Simulation summary

monoclinic Ba₆PdSe₅ in No. 12 was studied in r2SCAN+rVV10, where its average Ba Bader charge equals 1.41 e, its average Pd Bader charge equals -1.28 e and its average Se Bader charge equals -1.43 e.